{"compound": "short-circuited TiN(111)/Al0.67Sc0.33N(0001)/TiN(111) capacitor with a wurtzite film and Ti-terminated electrodes", "system": "8 cation planes thick, ordered alloy with zigzag chains of the rarer cation, rock-salt TiN strained to fit the film, abrupt single-domain model, with Al in place of all the outermost cations at its top interface, polarized toward the top interface", "method": "r2SCAN+rVV10", "remark": "not checked against measurements", "mean out-of-plane polar cation-anion offset in the bulk [Å]": 0.50}
{"compound": "short-circuited Pt(111)/wurtzite Al0.67Sc0.33N(0001)/Pt(111) capacitor", "system": "8 cation planes thick, ordered alloy (minority cations in zigzag chains), epitaxially strained fcc Pt, ideally abrupt interfaces, single polar domain, Nb as the top electrode's first atomic plane, P down, away from the top interface", "method": "r2SCAN+rVV10", "remark": "not checked against measurements", "mean out-of-plane polar cation-anion offset in the bulk [Å]": 0.50}
{"compound": "short-circuited IrO2(100)/Hf0.5Zr0.5O2(001)/IrO2(100) capacitor with a polar Pca2_1 film and O-terminated electrodes", "system": "8 cation planes thick, ordered alloy, rutile IrO2 strained to fit the film, abrupt single-domain model, polarization counted from cubic fluorite, with 1 O removed for each outermost cation at its top interface, polarized away from the top interface", "method": "r2SCAN+rVV10", "remark": "not checked against measurements", "mean out-of-plane polar cation-anion offset in the bulk [Å]": 0.29}